DFT results

HSE06 on r2SCAN geometries gives a Zn atom (bonded to 4 O at 1.92 to 2.07 Å) in low-density amorphous InGaZnO4 (4.75 g/cm³) (pristine structure from quench run 7) (remark: such values missed their lab check; a learned potential made the glass) an electric quadrupole interaction constant C_Q(⁶⁷Zn) of 44.9 MHz.

PBEsol ΔSCF on r2SCAN+rVV10 geometries gives a Si atom (in C3H9O3Si; bonded to 3 C, and to O of the surface) of the adsorbed product of the step O-SiMe3* + O3 → O-SiMe2(CH2-OOOH)* (earlier: SiMe3(NMe2) binds at O-H and loses NMe2 as HNMe2) on silanol-terminated SiO2 (α-cristobalite, (101) face) with 4.9 single ≡Si–OH sites per nm² (adsorbed at an areal density of 0.61/nm²) (remark: its lab check passed, but had no case like this; the product may have lower forms) a Si 2p3/2 core-electron binding energy (CEBE) from the adsorbate-free substrate's vacuum level on a scale anchored to one measured line of 106.65 eV and a Si 2p3/2 binding energy shift relative to the substrate peak of -1.75 eV.